DFT results

1. GaAlNP (space group P3m1), neutral Al-on-Ga antisite, 36-atom cell, from the pure elements: GGA-PBE formation enthalpy -1.22 eV
2. monoclinic ordered Zr<sub>0.5</sub>Ti<sub>0.5</sub>O<sub>2</sub> (space group P2/c), v<sub>Ti</sub><sup>0</sup> defect, 36 atoms per supercell, pure elements as reference: GGA-PBE (remark: doubtful: it includes the strain energy of another functional's geometry) formation enthalpy 15.43 eV
3. MgSn2O3 (space group P21/m), neutral Mg vacancy, 24-atom cell, from the pure elements: SevenNet-l3i5+D3(BJ) (machine-learned potential) formation enthalpy 3.51 eV
4. monoclinic ordered Hf<sub>0.25</sub>Ti<sub>0.75</sub>Si (space group Pm), v<sub>Si</sub><sup>0</sup> defect (site 4 of 4), 32 atoms per supercell, pure elements as reference: GGA-PBEsol formation enthalpy 2.99 eV
5. W<sub>2</sub>MoS<sub>6</sub>, v<sub>W</sub><sup>0</sup> defect (site 2 of 2) in a sheet, 27 atoms per supercell, pure elements as reference: revPBE (remark: doubtful: it includes the strain energy of another functional's geometry) formation enthalpy 6.69 eV
6. cubic SrF<sub>2</sub>, v<sub>Sr</sub><sup>0</sup> defect, F-rich case, periodic cell with 24 atoms: GGA-PBEsol formation enthalpy 2.10 eV
7. Zn4ZrP2As2 (space group P4/mmm), neutral As vacancy (4-fold site), 36-atom cell, from the pure elements: PET-OMAD-S (machine-learned potential) formation enthalpy 2.65 eV
8. rhombohedral CdSb<sub>2</sub>TiS<sub>6</sub> (space group R3), v<sub>Sb</sub><sup>0</sup> defect (site 1 of 2), 30 atoms per supercell, pure elements as reference: GGA-PBEsol formation enthalpy 2.50 eV